[DFT (r2SCAN)] LaBi (P4/mmm, #123), at 4.5 GPa: volumetric strain = -6.831 %
[DFT (PBEsol)] BaSc4O7 (Pmn21), on the lattice of BaGa4O7: median of the energy distribution of optical transitions = 7.801 eV
[hybrid DFT (HSE06)] BaSr3O3 (Imm2, #44): average volume per atom = 27.7 Å^3/atom
[optPBE-vdW] CuAgIrBr6 (R3, #146), -2.4% biaxial strain in the (0001) plane: density of states N(E) averaged over approximately EF ± 0.2 eV = 0.874 states/eV per atom
[DFT (PBEsol)] Lu2CrAlO6 (P4/mmm) (remark: not the ground state): elastic Debye temperature θD = 555.5 K
[PET-MAD-S 1.6 (machine-learned potential)] NiAl2 (C2/m, #12), -0.75% biaxial strain in the (100) plane: E_strained − E_unstrained = 1.101 meV atom⁻¹, avg. in-plane stress (+ = tension) = -1.828 GPa
[DFT (PBEsol)] Ga2ZrO5 (Cmcm, #63): E_onset (α = 10 μm⁻¹) = 4.590 eV, reflectance R at λ = 589 nm = 13.26 %, real part of the complex refractive index at 589 nm = 2.146, 589 nm extinction coefficient = 0.000, real part of the complex refractive index at 193 nm = 2.087, 193 nm extinction coefficient = 0.941
[optB88-vdW] Ba3Zn2Sn4 (C2/m, #12), +2% biaxial strain in the (001) plane, other dimensions held: density of states N(E) averaged over approximately EF ± 0.2 eV = 0.242 states/eV per atom
[PET-OMAD-S (machine-learned potential)] Ca3MoO6 (C2/m, #12): lowest zone-center optical phonon frequency (negative if imaginary) = -55.83 cm-1
[HSEsol] Fe2RuNi2Cu (C2, #5), spins up-up-down: magnetic moment = 0.51 μ_B/atom
[PET-OMat-S (machine-learned potential)] Ce2AsCl2I (P4mm, #99), +3% uniaxial strain along [001], other dimensions held: E_strained − E_unstrained = 6.806 meV atom⁻¹, uniaxial normal stress (compression negative) = 2.548 GPa
[hybrid DFT (HSE06)] TmMg3 (Pm-3m, #221), on the lattice of TmIn3: computed energy gap = 0.00 eV